Computed values

RPBE//r2SCAN+rVV10 gives the reaction InH2* + F* → In vacancy + InH2F(g) at a top In atom (originally bonded to 3 O and 3 F) on bixbyite-structure In2O3(111) fluorinated to 3.4 F per nm² (1.78 nm^2 surface supercell) (remark: not checked against measurements; a state may be metastable) an energy cost of releasing the etch product from the surface into the gas phase of 1.81 eV.
LAK on r2SCAN geometries gives an O atom (neighbours Zn at 1.89 Å (which has 4 O), Zn at 1.96 Å (4 O), In at 2.05 Å (4 O), In at 2.62 Å (6 O); 1.84 Å from the defect) at an O vacancy (charge +2; the missing O was bonded to 2 In, 1 Ga and 1 Zn; nearest metals Zn at 2.0 Å, In at 2.2 Å, Ga at 2.3 Å, In at 2.6 Å and Zn at 3.1 Å) in a-In–Ga–Zn–O with cation ratio In:Ga:Zn = 4:2:3 (remark: such values missed their lab check; a learned potential made the glass) a ¹⁷O quadrupole coupling constant (C_Q) of 2.91 MHz and a quadrupole asymmetry parameter η of 0.65.
r2SCAN+rVV10 gives the etch step Br2(g) → Br (held as an anion, near the surface but with no covalent bond to it) + Br (on its neighbour Si and the site's own Si), with the surface's Si-Si (the named bond) parted (the first reaction of Br2 near the Si-Si back bond of (*Si)2SiBr2; once the site has reacted with 1 Br2) on mono-Br-terminated Si(100)-(2×1) (one Br bonded to each dimer atom) (1.18 nm^2 surface supercell) (remark: this method missed its lab check on barriers; another bond may react more easily; includes the strain of a crowded layer; one ligand starts as a bridge to another atom) an Ea from the adsorbed state of 1.70 eV, a transition-state energy vs. reactants at infinite separation of 1.36 eV, a reverse barrier of 0.54 eV and a maximum energy climb along the reaction path, from any state to a later one of 1.70 eV.
B2GP-PLYP-D3(BJ)//ωB97X-D3(BJ) predicts that gaseous Mn(CO) (name: carbonylmanganese) (remark: not checked against measurements; spin-contaminated) has an anion vertical electron detachment energy (VEDE) of 1.04 eV.
r2SCAN+rVV10 gives boron-doped zinc blende Ga0.75Sc0.25N, 4.17 at.% on the cation sublattice (fully relaxed Ga34Sc12B2N48 supercell, one special quasi-random structure) (remark: not checked against measurements) a cell parameter a of 4.546 Å.
DFT (r2SCAN) gives Pb_Pt at the unstable stacking fault along the 1/6[11-2] slip path on (111) in Pt (#225) (remark: not checked against measurements) an E_seg at the site nearest the fault plane, negative for binding of -0.262 eV and a Δγ per 1% of sites (dilute random solution estimate) of -11.5 mJ/m².
harmonic transition-state theory on rev-vdW-DF2 predicts that the reaction CH3C(CH)O* → CH3C(C)O* + H* on Mo(321) (remark: this method missed its lab check on barriers) has a lg(k_fwd/s⁻¹) at 200 °C of 10.9, a lg(k_fwd/s⁻¹) at 300 °C of 11.2, a lg(k_fwd/s⁻¹) at 400 °C of 11.5 and a 300 °C reverse rate constant per site at unit coverages, log10(k/s⁻¹) of 3.9.
DD-RSH-CAM predicts that Fe on Si's site in 3C-SiC (F-43m) (remark: this method missed its lab check) has a lowest value of q among the stable charge states of -1 e.
hybrid DFT (HSE06) predicts that substitutional N at the O site in a-InGaZnO with In:Ga:Zn = 1:1:4 (substituting for O that had bonds to Ga (1.84 Å), Zn (1.99 and 2.25 Å) and In (2.18 Å), n-type limit (EF at CBM), ½N2 and ½O2 reservoirs) (remark: a learned potential made the glass; not checked against measurements, and a related check on crystals missed; one site in one model) has a defect formation energy, q = +1 of 5.97 eV and a defect formation energy, q = -1 of 3.69 eV.
LAK on r2SCAN geometries gives a Ga atom (bonded to 4 O; 3.80 Å from the defect) at an O vacancy holding two H (charge +2; as one H on metal and a hydroxyl; the missing O was bonded to 2 In, 1 Ga and 1 Zn; nearest metals Ga at 1.7 Å, Zn at 2.2 Å, In at 2.3 Å, In at 2.3 Å and In at 3.7 Å) in InGaZnO4 (amorphous, quench rate = 270 K/ps) (remark: such values missed their lab check; a learned potential made the glass) a C_Q(⁷¹Ga) of -12.7 MHz.
LAK gives Ba3Pt4Al4 (#63) (r²SCAN geometry, b < a < c setting) a specific Sharvin conductance, (111) plane of 0.261 ×10¹⁵ S/m².
PBEsol ΔSCF on r2SCAN+rVV10 geometries gives an O atom (in OS; bonded to S, and to Ru of the surface) of reacted SOCl2 (split into OS (on Ru) and 2 × Cl (on Ru)) on bare Ru(0001) surface (θ = 0.99 nm⁻²) (remark: other products may be lower) an O 1s core-level binding energy relative to EF (calibrated against one experimental peak) of 530.00 eV.
scalar-relativistic MP2 predicts that an isolated pair of neutral Si and Tl atoms (lowest electronic state found, relative to the separate atoms) (remark: not checked against measurements; lacks spin-orbit coupling, which matters here) has a V(r = 1.6 Å) of 9.803 eV, a V(r = 1.8 Å) of 3.346 eV, a V(r = 2 Å) of 0.364 eV, a V(r = 2.2 Å) of -1.263 eV and a V(r = 2.4 Å) of -1.954 eV.
DFT (r2SCAN) predicts that a ~10 Å melt-quenched Ta3SiN2 barrier between hcp Ru(0001) contacts (mean over 3 small models, layers listed bottom up, close-packed rows aligned) (remark: this method missed its lab check; a learned potential made the glass) has a minimum rigid work of separation over all cuts of 4.39 J m-2 and a relaxed separation work at the cut weakest under rigid separation of 3.02 J m-2.
rev-vdW-DF2 predicts that H2O adsorbed on bare CoSi2(111), ending in a Si-Co-Si trilayer (coverage 0.91 per nm², intact) has a shortest interfacial O-Si bond, adsorbate O to substrate Si of 2.08 Å.
PBEsol at r2SCAN's lattice gives the F(O)-Ge(Si) associate in alpha-quartz SiO2 (C1-symmetric defect with net charge 0) a F–Si bond length at the defect of 1.582 Å.